Computed values

## YBiMgGeO₆ in P2₁
r2SCAN with the gap of HSE06, with independent particles results
largest principal value of the long-wavelength refractive index n∞: 2.15
effective single-oscillator energy: 8.6 eV

## Bi₇Te in C2/m
r2SCAN+rVV10 results
formation energy from the elements: -0.03 eV atom⁻¹

## NaNbSiO₅ in P2₁/c, gap: G0W0, wavelength: 193, period: 100, width: 30, height: 150
Meep, on r2SCAN with the gap of G0W0 from r2SCAN results
wire-grid PER at 193 nm: 12.0 dB
transmittance of the wire-grid polariser at a wavelength of 193 nm: 34 %

## LiCu2O3 in C2/m
r²SCAN results
rigidity modulus: 49 GPa
Young's modulus E: 129 GPa

## LiZr2Rh2CuPbSn in R3m
r2SCAN+rVV10 results
magnetization M: 0.00 μB/atom

## wurtzite-stannite Cu₂CdSiSe₄
r²SCAN results
blueshift of the highest-frequency Raman-active mode under 1% linear compression: 13.2 cm-1

## V₂CSb in P6₃/mmc
r²SCAN results
maximum magnetic moment on an individual atom: 0.69 Bohr magnetons
magnetisation μ0M: 0.00 T
magnitude of the spin polarization at the Fermi level: 0.00 %
energy gain of the FM state over the most stable alternative spin configuration: -24 meV per magnetic atom

## (110) AgCdBS₃ surface in Cc
r2SCAN+rVV10 results
remark: perhaps lowered by a distortion
γ_surf: 0.67 J/m2